How well do first-principles methods describe EuCu2Si2 (I4/mmm)?

Lattice constant c. Calculations give 9.828 Å with GGA-PBEsol. Measurements give 9.918 Å (ThCr2Si2 type, powder, 300 K, X-ray diffraction).

Lattice constant a. Calculations give 4.024 Å with GGA-PBEsol. Experiment gives 4.055 Å (ThCr2Si2 type, powder, 300 K, X-ray diffraction).